## GaPOS3 in P1, Cl substituting for O, 25% Cl
PBEsol+D3 results
total magnetization of the cell: 1 μB
largest atomic spin magnetic moment: 0.346 μB

## Ca<sub>2</sub>MnSbO<sub>6</sub> in C2/m, germanium substituting for antimony (Ge<sub>Sb</sub>), 1/4 substitution
TASK results
remark: not the ground state
total magnetization of the cell: 15 μB
largest atomic spin magnetic moment: 3.679 μB

## Ca2LaRuO6 in Pc, N substituting for O (site 4 of 6), 1 in 24
PBEsol results
remark: not the ground state
total magnetization of the cell: 9 μB
largest atomic spin magnetic moment: 1.622 μB

## Sn<sub>2</sub>OF<sub>5</sub> in C2/m, phosphorus substituting for oxygen (P<sub>O</sub>), 1/4 substitution
r2SCAN results
total magnetization of the cell: 1 μB
largest atomic spin magnetic moment: 0.550 μB

## β-selenium(IV) oxide, silver substituting for selenium (Ag<sub>Se</sub>) (site 2 of 2), 1/8 substitution
PBEsol results
total magnetization of the cell: 1 μB
largest atomic spin magnetic moment: 0.417 μB

## Y<sub>6</sub>UO<sub>12</sub> in R-3, nitrogen substituting for oxygen (N<sub>O</sub>) (4-fold site), 1/24 substitution
PBEsol results
total magnetization of the cell: 1 μB
largest atomic spin magnetic moment: 0.614 μB

## Al<sub>7</sub>N<sub>2</sub>As<sub>5</sub> in Cm, silicon substituting for arsenic (Si<sub>As</sub>) (site 3 of 3), 1/10 substitution
r²SCANh results
remark: doubtful
total magnetization of the cell: 0.000 μB
largest atomic spin magnetic moment: 0.000 μB

## lanthanum zirconate in Fd-3m, rhodium substituting for zirconium (Rh<sub>Zr</sub>), 1/8 substitution
r²SCAN+D3(BJ)-ATM results
total magnetization of the cell: 1 μB
largest atomic spin magnetic moment: 0.642 μB

## CsB<sub>2</sub>TaO<sub>6</sub> in Pmn2<sub>1</sub>, phosphorus substituting for oxygen (P<sub>O</sub>) (site 1 of 4), 1/24 substitution
r2SCAN results
total magnetization of the cell: 1 μB
largest atomic spin magnetic moment: 0.508 μB

## MgLa2GeO6 in R-3, Sb substituting for Ge, 1 in 7
LDA results
total magnetization of the cell: 0.999 μB
largest atomic spin magnetic moment: 0.267 μB

## Rb<sub>3</sub>ScBr<sub>6</sub> in R-3, selenium substituting for bromine (Se<sub>Br</sub>), 1/18 substitution
PBEsol results
total magnetization of the cell: 1 μB
largest atomic spin magnetic moment: 0.427 μB

## ordered In<sub>0.875</sub>Ga<sub>0.125</sub>Se<sub>0.75</sub>S<sub>0.25</sub> in P3m1, cadmium substituting for indium (Cd<sub>In</sub>) (site 2 of 7), 1/21 substitution
r²SCAN+rVV10 results
remark: doubtful: the moment doesn't fit the electron count, so bands are partly filled on this k-mesh
total magnetization of the cell: 0.556 μB
largest atomic spin magnetic moment: 0.057 μB

## CaGa2O4 in Fd-3m, Na substituting for Ca, 1 in 4
PBEsol results
total magnetization of the cell: 1 μB
largest atomic spin magnetic moment: 0.180 μB

## GaAl3N4 in P-4m2, neutral Al vacancy (site 2 of 2), 32-atom cell
PBEsol results
total magnetization of the cell: 1 μB
largest atomic spin magnetic moment: 0.363 μB

## ε-indium monoselenide, zirconium substituting for indium (Zr<sub>In</sub>) (site 1 of 2), 1/16 substitution
r²SCAN+D3(BJ) results
remark: doubtful: the moment doesn't fit the electron count, so bands are partly filled on this k-mesh
total magnetization of the cell: 0.778 μB
largest atomic spin magnetic moment: 0.358 μB

## BaB<sub>2</sub>PbO<sub>6</sub> in R-3, fluorine substituting for oxygen (F<sub>O</sub>), 1/24 substitution
r²SCAN+rVV10 results
total magnetization of the cell: 1 μB
largest atomic spin magnetic moment: 0.169 μB

## indium niobate in P2/c, nickel substituting for indium (Ni<sub>In</sub>), 1/4 substitution
vdW-DF2 results
total magnetization of the cell: 0.999 μB
largest atomic spin magnetic moment: 0.846 μB

## Y2VO5 in C2/c, Nb substituting for V, 1 in 4
AM05 results
total magnetization of the cell: 4 μB
largest atomic spin magnetic moment: 1.620 μB

## CdZn3S2Te2 in P3m1, Sb substituting for Te (site 1 of 2), 1 in 8
LDA results
remark: doubtful: the moment doesn't fit the electron count, so bands are partly filled on this k-mesh
total magnetization of the cell: 0.555 μB
largest atomic spin magnetic moment: 0.215 μB

## Na5NpO6 in C2/m, neutral Np-on-Na antisite (site 2 of 3), 36-atom cell
LDA+U results
total magnetization of the cell: 6 μB
largest atomic spin magnetic moment: 2.414 μB

## La<sub>2</sub>HfZrO<sub>7</sub> in Imma, neutral hafnium monovacancy (V<sub>Hf</sub>), cell size N<sub>atoms</sub> = 44
r²SCAN+D3(BJ)-ATM results
total magnetization of the cell: 4 μB
largest atomic spin magnetic moment: 0.699 μB

## BaSi<sub>4</sub>O<sub>9</sub> in P-6c2, rhenium substituting for silicon (Re<sub>Si</sub>) (4-fold site), 1/8 substitution
PBEsol results
total magnetization of the cell: 1 μB
largest atomic spin magnetic moment: 0.484 μB

## ordered CdS<sub>0.6</sub>Te<sub>0.4</sub> in Cm, antimony substituting for tellurium (Sb<sub>Te</sub>), 1/6 substitution
vdW-DF2 results
remark: doubtful: the moment doesn't fit the electron count, so bands are partly filled on this k-mesh
total magnetization of the cell: 0.658 μB
largest atomic spin magnetic moment: 0.123 μB

## Y2Sc4InN7 in R-3m, Cd substituting for Sc (site 2 of 2), 1 in 12
TM results
remark: doubtful
total magnetization of the cell: 0.363 μB
largest atomic spin magnetic moment: 0.026 μB